Computed values

[r2SCANh] Cs2RbHf3Ge3SbO16 in Cmc2_1: volume = 21 Å³ per atom
[HSEsol] Na2In2Sb7As in P21/m: total magnetic moment per atom = 0.0 μB/atom
[HSE06 hybrid DFT] Cs4Rb2Ti2O7 in P21/c: calculated E_gap = 4.9 eV
[r2SCAN meta-GGA] scandium silicide (Sc3Si5) in P-62m, (21-31) facet: surface energy σ = 1.2 J m-2
[r2SCAN meta-GGA] lithium boride (LiB) in Fd-3m: ΔHf = 0.2 eV/atom
[r2SCAN meta-GGA] Pr3Os in Pnma: electron velocity at the Fermi level = 2.21 10⁵ m/s
[r2SCAN meta-GGA] CaHf3Pt3CuSn3Sb in R3m, (10-17) surface (remark: may be polar): surface energy σ = 1.6 J m-2
[r2SCAN meta-GGA] intermetallic V2WRe in P4/mmm: bulk modulus B = 284 GPa
[r2SCAN meta-GGA] cesium magnesium chloride (Cs2MgCl4) in Fd-3m: shear modulus = 6 GPa, elastic modulus (E) = 16 GPa
[MPB, on r2SCAN with the gap of HSE06] bismuth titanium oxide (Bi4Ti3O12) in Aea2: minimum pitch between two waveguides at 633 nm = 744 nm
[r2SCAN meta-GGA] Ga4GeAs3 in I-42m: ΔHf = -0.3 eV/atom
[HSE06 hybrid DFT] BeGe4O9 in Pm: ΔHf = -1.8 eV/atom
[r2SCAN meta-GGA] titanium zinc oxide (Ti4Zn2O) in C2/m: calculated density = 5.67 g/cm^3, energy above the convex hull of competing phases = 41 meV per atom, cohesive energy = 4.46 eV/atom, DOS at EF = 0.74 per eV per atom
[a symmetry test for piezoelectricity] Na11LiAl4F24 in R-3: max. k_t² = 0.0 %, d33,max = 0.0 pC/N, magnitude of d33 along [001] = 0.0 pC/N, maximum longitudinal piezoelectric stress coefficient = 0.00 C/m2, largest thin-film transverse piezoelectric coefficient e31,f = 0.00 C/m2, maximum piezoelectric voltage constant g33 = 0.0 mV m/N
[r2SCAN with independent particles and HSE06's gap, at long wavelengths] LiLaInNbN4 in I-4: long-wavelength birefringence in the independent-particle approximation = 0.153, long-wavelength refractive index (IPA) = 2.56
[Boltzmann equation in PET-OMat, on a structure that the potential relaxed and DFT didn't] LuWB4 in Pbam, temperature: 300: average κL at 300 K (MLIP, BTE) = 30.47 W/(m K), lattice contribution to the thermal conductivity at 300 K, maximum over all directions (Boltzmann transport, machine-learnt potential) = 34.86 W/(m K), lattice thermal conductivity along the least conductive direction at 300 K (BTE, machine-learned potential) = 27.28 W/(m K), lattice thermal conductivity anisotropy ratio κ_max/κ_min at 300 K (BTE, machine-learned potential) = 1.28, MLIP-BTE average κ_lat at 300 K with no isotope scattering = 31.84 W/(m K), mean frequency-normalised phonon linewidth at 300 K from MLIP-based Boltzmann transport = 0.41 %
[r2SCAN meta-GGA] Cd6InSb4I3 in R3: bulk modulus B = 29 GPa
[r2SCAN+rVV10] thallium indium tantalum sulfide (Tl2InTaS2) in R3m: bulk modulus B = 52 GPa
[r2SCAN+rVV10] cesium indium antimonide (CsIn2Sb2) in I4/mmm, (105) facet: surface energy σ = 0.3 J m-2
[GGA-PBEsol] Rh2Te in Pnma: calculated density = 11.21 g/cm^3, energy above the convex hull of competing phases = 105 meV per atom, DOS at EF = 0.28 per eV per atom
[r2SCAN+rVV10] CoNi3Be4 in Im-3m: shear modulus = 143 GPa, elastic modulus (E) = 349 GPa
[TASK] cesium potassium palladium phosphide (CsKPdP2) in Cmcm: calculated direct–fundamental bandgap difference (TASK) = 0.06 eV
[r2SCAN meta-GGA] lanthanum tantalum oxide (LaTaO4) in Pna2_1: ΔHf = -3.5 eV/atom
[DFT-LDA] intermetallic BaCaSn6(112) surface in P4/mmm: surface energy σ = 0.5 J m-2